Calculated properties

- 4H-SiC, B_Si-B_Si associate, ground-state configuration in each charge state: HSE06 (remark: not checked against measurements) formation energy change ΔE_form of the defect in charge state 0 for a -1.5% hydrostatic change in cell volume -218 meV, formation energy change ΔE_form of the defect in charge state 0 for a +1.5% hydrostatic change in cell volume 206 meV, change in defect formation energy at -2% biaxial strain in the (001) plane for charge state 0 -584 meV, change in defect formation energy at +2% biaxial strain in the (001) plane for charge state 0 432 meV, formation energy at -1% strain under [100] uniaxial stress relative to the unstrained crystal, charge state 0, energetically most favourable orientation -141 meV, formation energy at +1% strain under [100] uniaxial stress relative to the unstrained crystal, charge state 0, energetically most favourable orientation 27 meV